| Compound | Space group | System | Method | Remark | Result | lab value |
|---|---|---|---|---|---|---|
| InSbSe | Cm | - | r2SCAN+D3(BJ) | - | computed Eg^dir 1.636 eV | - |
| (1 0 0)-oriented Mg8Pd2Sn3 surface | Cmmm | film 8.7 angstroms in thickness | optB86b-vdW | - | vacuum work function 4.06 eV | - |
| Ba2ThCu2Se5 | C2/m | - | GGA-PBEsol | - | bulk modulus K 48 GPa | - |
| Mg2SnGe3O6 | Cm | - | GGA-PBEsol | - | optical absorption threshold at 10 per micron 2.460 eV; reflectance at 589 nm 24.11 %; 589 nm refractive index 2.924; k (589 nm) 0.115; 193 nm refractive index 1.782; k (193 nm) 1.223 | - |
| orthorhombic copper germanate | Pmma | substitutional vanadium impurity at the Ge site, 1 of 8 replaced | HSE06+D3(BJ) | not the ground state | computed HOMO-LUMO gap 2.085 eV; net spin magnetization integrated over the cell 8.998 Bohr magnetons; maximum site-projected spin moment 0.961 Bohr magnetons | - |
| Pd3Au13 | Amm2 | neutral missing Au atom (site 3 of 7), 32-atom simulation cell, Pd-rich chemical potentials | r2SCAN+D3(BJ)-ATM | - | formation energy E_f 0.83 eV | - |
| (0 1 0)-oriented V4Pd surface | Fmmm | film 6.4 angstroms in thickness | vdW-DF | - | vacuum work function 4.47 eV | - |
| CaYPd6 | P-6m2 | neutral Y interstitial, 24-atom supercell | SOGGA | - | near-Fermi-level density of states (DOS, window half-width ≈ 0.4 eV) 0.402 states/eV per atom | - |
| Zn3Ta2O8 | C2/c | substitutional Co impurity at the Ta site, 1 of 4 replaced | r2SCAN+rVV10 | doubtful: it includes the strain energy of another functional's geometry | substitution energy 8.83 eV | - |
| (11-20)-oriented Zr3NbC2N2 surface | P-6m2 | film 4.8 angstroms in thickness | GGA-PBEsol | - | near-Fermi-level density of states (DOS, window half-width ≈ 0.2 eV) 0.682 states/eV per atom | - |
| A15 Mo3Al | Pm-3n | substitutional Mg impurity at the Al site, 1 of 8 replaced | r²SCAN | - | substitution energy 1.94 eV | - |
| 2H-ScCuO2 | P63/mmc | - | DD-RSH-CAM | - | computed largest gap near EF 4.647 eV; computed HOMO-LUMO gap 4.647 eV | ScCuO2 (phase not stated): band gap 3.5 eV |
| Zr2TaSe6 | R-3 | - | r2SCAN+rVV10+SOC | - | V/N 24.2 A^3/atom | - |
| TiNiAl5 | Cm | - | LDA | - | computed Eg 0.00 eV | - |
| Hf6C5 | R-3m | neutral missing Hf atom (site 1 of 3), 33-atom simulation cell, C-rich chemical potentials | PET-MAD-S 1.6 (machine-learned potential) | - | formation energy E_f 1.95 eV | - |
| ordered Mg0.5Cd0.5Sn2O3 | Cm | neutral missing O atom (next to 1 Cd, 1 Mg and 2 Sn), 36-atom cell, μi = μi(pure element) | HSE06+D3(BJ) | doubtful: it includes the strain energy of another functional's geometry | formation energy E_f 4.12 eV | - |
| HfPdIn | P-62m | (10-10) surface, 6.6 Å film | r2SCAN+SOC | - | vacuum work function 4.23 eV | - |
| ordered CdAl1.5In0.5O4 | R-3m | - | GGA-PBEsol | - | directionally averaged hole effective mass (harmonic mean) 1.753 m₀; Voigt–Reuss–Hill shear modulus 66.34 GPa; E_VRH 175.8 GPa; highest Gamma-point phonon wavenumber of the calculated cell 696.7 cm-1; energy relative to the composition-weighted average of CdIn2O4 and CdAl2O4 in their Fd-3m forms 18.11 meV per atom; Poisson's ratio (Hill) 0.325 | - |
| CdZn5Te6 | R3 | substitutional Ag impurity at the Zn site (site 3 of 3), 1 of 20 replaced | r²SCAN | - | computed largest gap near EF 1.510 eV; computed HOMO-LUMO gap 0.000 eV | - |
| MgRh2Pt | P4/mmm | substitutional Ca impurity at the Mg site, 1 of 8 replaced | r²SCAN | - | near-Fermi-level density of states (DOS, window half-width ≈ 0.4 eV) 0.777 states/eV per atom | - |
| Pt6Pd2B | Fm-3m | substitutional Al impurity at the Pt site, 1 of 24 replaced | r²SCAN | - | near-Fermi-level density of states (DOS, window half-width ≈ 0.4 eV) 1.025 states/eV per atom | - |
| HfNi2Si2 | I4/mmm | - | HSE | - | near-Fermi-level density of states (DOS, window half-width ≈ 0.4 eV) 0.356 states/eV per atom | - |
| Ag2HgGeSe2Te2 | Fmm2 | - | PET-OMAD-S (machine-learned potential) | - | Voigt–Reuss–Hill shear modulus 11.46 GPa; E_VRH 31.81 GPa; Poisson's ratio (Hill) 0.388; longitudinal wave velocity of the polycrystalline aggregate 3.095 km s⁻¹; transverse elastic wave velocity in the polycrystal 1.322 km s⁻¹; Debye temperature ΘD from the average sound velocity 145.5 K | - |
| AgIn3 | P-6m2 | - | SCAN+rVV10 | - | computed Eg 0.00 eV | - |